Simulation summary

Task: estimate the r²SCAN result for an In atom (bonded to 5 O; 3.88 Å from the defect) at an O vacancy holding one H (charge -1; as H on metal; the missing O was bonded to 1 In, 1 Ga and 1 Zn; nearest metals Ga at 1.4 Å, In at 1.8 Å, Zn at 2.2 Å, In at 3.2 Å and Zn at 3.3 Å) in amorphous 4:2:3 indium-gallium-zinc oxide (remark: such values missed their lab check, which had only other elements; a learned potential made the glass; it may ionize in a larger cell; metals trap two of the electrons, and in HSE06 such forms are almost never as stable as charge +1; the sign means little, as η is near 1).
Answer: ¹¹⁵In NQCC (C_Q) 213 MHz and asymmetry ηQ of the quadrupole coupling tensor 0.97

Q: What does HSE06 on r²SCAN geometries give for an In atom (bonded to 5 O; 3.85 Å from the defect) at an O vacancy holding one H (charge +1; as H on metal; the missing O was bonded to 2 Ga and 1 Zn; nearest metals Zn at 2.0 Å, Ga at 2.5 Å, Ga at 3.3 Å, In at 3.6 Å and In at 3.7 Å) in low-density a-InGaZnO4 model with ρ = 4.75 g·cm⁻³ (remark: such values missed their lab check, which had only other elements; a learned potential made the glass; includes a lasting rearrangement of the glass)?
A: The ¹¹⁵In NQCC (C_Q) is 224 MHz.

Q: What does r²SCAN give for an In atom (bonded to 5 O; 3.00 Å from the defect) at an O vacancy (charge 0; the missing O was bonded to 1 In and 3 Zn; nearest metals Zn at 1.5 Å, Zn at 1.7 Å, Zn at 1.7 Å, Zn at 2.7 Å and In at 3.0 Å) in a-InZnO (In:Zn = 1:1) (remark: such values missed their lab check, which had only other elements; a learned potential made the glass; it may ionize in a larger cell; includes a lasting rearrangement of the glass)?
A: The ¹¹⁵In NQCC (C_Q) is 161 MHz and the asymmetry ηQ of the quadrupole coupling tensor is 0.60.

Task: estimate the LAK on r²SCAN geometries result for an In atom (bonded to 5 O; to 6 O without the defect; 2.45 Å from the defect) at an O vacancy (charge +2; the missing O was bonded to 4 In; nearest metals In at 2.0 Å, In at 2.3 Å, In at 2.4 Å, In at 2.4 Å and Ga at 3.3 Å) in amorphous 3:1:2 indium-gallium-zinc oxide (remark: such values missed their lab check, which had only other elements; a learned potential made the glass; includes a lasting rearrangement of the glass).
Answer: ¹¹⁵In NQCC (C_Q) 177 MHz

Q: What does LAK on r²SCAN geometries give for an In atom (bonded to 5 O; to 6 O without the defect; 2.24 Å from the defect) at an O vacancy holding one H (charge -1; as H on metal; the missing O was bonded to 3 In and 1 Zn; nearest metals Zn at 1.8 Å, In at 1.8 Å, In at 2.2 Å, Zn at 2.9 Å and In at 3.2 Å) in a-InZnO (In:Zn = 2:1) (remark: such values missed their lab check, which had only other elements; a learned potential made the glass; it may ionize in a larger cell; metals trap two of the electrons, and in HSE06 such forms are almost never as stable as charge +1)?
A: The ¹¹⁵In NQCC (C_Q) is 256 MHz.

Task: estimate the HSE06 on r²SCAN geometries result for an In atom (bonded to 7 O; to 6 O without the defect; 3.91 Å from the defect) at an O vacancy (charge +2; the missing O was bonded to 3 In and 1 Ga; nearest metals Ga at 2.0 Å, In at 2.3 Å, In at 2.5 Å, In at 2.7 Å and In at 3.3 Å) in a-InGaO (In:Ga = 1:1) (remark: such values missed their lab check, which had only other elements; a learned potential made the glass).
Answer: ¹¹⁵In NQCC (C_Q) -197 MHz

Task: estimate the r²SCAN result for an In atom (bonded to 6 O; 3.35 Å from the defect) at interstitial H (charge +1; as a hydroxyl; nearest metals In at 2.6 Å, Zn at 2.6 Å, In at 2.6 Å, In at 2.6 Å and In at 2.7 Å) in amorphous 5:1:3 indium-gallium-zinc oxide (remark: such values missed their lab check, which had only other elements; a learned potential made the glass).
Answer: ¹¹⁵In NQCC (C_Q) 256 MHz and asymmetry ηQ of the quadrupole coupling tensor 0.55

Q: What does HSE06 on r²SCAN geometries give for an In atom (bonded to 5 O; to 6 O without the defect; 2.56 Å from the defect) at an O vacancy (charge +2; the missing O was bonded to 4 In; nearest metals In at 2.3 Å, In at 2.4 Å, In at 2.5 Å, In at 2.6 Å and In at 3.6 Å) in amorphous 3:1:1 indium-gallium-zinc oxide (remark: such values missed their lab check, which had only other elements; a learned potential made the glass)?
A: The ¹¹⁵In NQCC (C_Q) is -233 MHz.

Task: estimate the LAK on r²SCAN geometries result for an In atom (bonded to 6 O; 3.93 Å from the defect) at an O vacancy holding two H (charge 0; as two H on metals; the missing O was bonded to 1 In, 1 Ga and 1 Zn; nearest metals Zn at 1.9 Å, Ga at 1.9 Å, In at 2.3 Å, Zn at 3.4 Å and Zn at 3.5 Å) in amorphous 5:1:6 indium-gallium-zinc oxide (remark: such values missed their lab check, which had only other elements; a learned potential made the glass).
Answer: ¹¹⁵In NQCC (C_Q) 124 MHz

Q: What does r²SCAN with semicore states give for an In atom (bonded to 6 O at 2.11 to 2.54 Å) in amorphous 2:2:1 indium-gallium-zinc oxide (sample 3, generated by quenching, no defect introduced) (remark: such values missed their lab check, which had only other elements; a learned potential made the glass)?
A: The ¹¹⁵In NQCC (C_Q) is -123 MHz.

Q: What does HSE06 on r²SCAN geometries give for an In atom (bonded to 6 O at 2.08 to 2.38 Å) in amorphous 2:1:1 indium-gallium-zinc oxide (sample 1, generated by quenching, no defect introduced) (remark: such values missed their lab check, which had only other elements; a learned potential made the glass)?
A: The ¹¹⁵In NQCC (C_Q) is 218 MHz.

Q: What does r²SCAN give for an In atom (bonded to 5 O; 3.75 Å from the defect) at interstitial H (charge -1; as H on metal; nearest metals In at 1.9 Å, In at 2.0 Å, Ga at 2.8 Å, In at 3.0 Å and In at 3.1 Å) in amorphous 4:1:1 indium-gallium-zinc oxide (remark: such values missed their lab check, which had only other elements; a learned potential made the glass; usually not the lowest form at this charge)?
A: The ¹¹⁵In NQCC (C_Q) is 287 MHz and the asymmetry ηQ of the quadrupole coupling tensor is 0.79.

Q: What does HSE06 on r²SCAN geometries give for an In atom (bonded to 5 O; 3.98 Å from the defect) at an O vacancy holding one H (charge +1; as H on metal; the missing O was bonded to 1 In and 2 Ga; nearest metals Ga at 2.1 Å, In at 2.3 Å, Ga at 2.7 Å, Ga at 3.3 Å and In at 3.5 Å) in a-InGaO (In:Ga = 3:1) (remark: such values missed their lab check, which had only other elements; a learned potential made the glass)?
A: The ¹¹⁵In NQCC (C_Q) is -275 MHz.

Q: What does LAK on r²SCAN geometries give for an In atom (bonded to 5 O at 2.09 to 2.22 Å) in a-InZnO (In:Zn = 1:2) (sample 1, generated by quenching, no defect introduced) (remark: such values missed their lab check, which had only other elements; a learned potential made the glass; the sign means little, as η is near 1)?
A: The ¹¹⁵In NQCC (C_Q) is 256 MHz.

Task: estimate the HSE06 on r²SCAN geometries result for an In atom (bonded to 5 O; 3.16 Å from the defect) at interstitial H (charge -1; as a hydroxyl; nearest metals Ga at 2.3 Å, Zn at 2.5 Å, Ga at 2.6 Å, In at 2.8 Å and In at 2.8 Å) in amorphous 3:2:1 indium-gallium-zinc oxide (remark: such values missed their lab check, which had only other elements; a learned potential made the glass; metals trap two of the electrons, and in HSE06 such forms are almost never as stable as charge +1; includes a lasting rearrangement of the glass).
Answer: ¹¹⁵In NQCC (C_Q) -108 MHz

Q: What does HSE06 on r²SCAN geometries give for an In atom (neighbours O at 2.08, 2.09, 2.13, 2.18 and 2.20 Å; nearest metal Ga at 2.88 Å; 2.38 Å from the defect) at an O vacancy (charge +2; the missing O was bonded to 1 In and 2 Ga; nearest metals Ga at 2.0 Å, In at 2.4 Å, Ga at 2.5 Å, Ga at 3.4 Å and Ga at 3.7 Å) in a-InGaO (In:Ga = 1:5) (remark: such values missed their lab check, which had only other elements; a learned potential made the glass; the structure isn't a minimum in HSE06; includes a lasting rearrangement of the glass)?
A: The ¹¹⁵In NQCC (C_Q) is 378 MHz and the asymmetry ηQ of the quadrupole coupling tensor is 0.51.

Q: What does LAK on r²SCAN geometries give for an In atom (bonded to 7 O at 2.09 to 2.58 Å) in amorphous 10:1:1 indium-gallium-zinc oxide (sample 3, generated by quenching, no defect introduced) (remark: such values missed their lab check, which had only other elements; a learned potential made the glass)?
A: The ¹¹⁵In NQCC (C_Q) is -207 MHz.

Q: What does HSE06 on r²SCAN geometries give for an In atom (bonded to 6 O at 2.06 to 2.58 Å) in amorphous In-Zn oxide (In:Zn = 5:1) (defect-free, quenched sample 1) (remark: such values missed their lab check, which had only other elements; a learned potential made the glass)?
A: The ¹¹⁵In NQCC (C_Q) is -324 MHz.

Task: estimate the LAK on r²SCAN geometries result for an In atom (bonded to 5 O at 2.03 to 2.24 Å) in amorphous In2O3 (defect-free, quenched sample 2) (remark: such values missed their lab check, which had only other elements; a learned potential made the glass).
Answer: ¹¹⁵In NQCC (C_Q) -172 MHz

Q: What does r²SCAN give for an In atom (with a share of the trapped electrons; neighbours O at 2.09, 2.22, 2.28 and 2.34 Å; nearest metal In at 2.88 Å; 2.95 Å from the defect) at interstitial H (charge -1; as a hydroxyl; nearest metals Zn at 2.3 Å, Zn at 2.3 Å, Zn at 2.4 Å, Zn at 2.5 Å and Zn at 2.7 Å) in a-InZnO (In:Zn = 1:3) (remark: such values missed their lab check, which had only other elements; a learned potential made the glass; it may ionize in a larger cell; metals trap two of the electrons, and in HSE06 such forms are almost never as stable as charge +1; includes a lasting rearrangement of the glass)?
A: The ¹¹⁵In NQCC (C_Q) is -306 MHz and the asymmetry ηQ of the quadrupole coupling tensor is 0.51.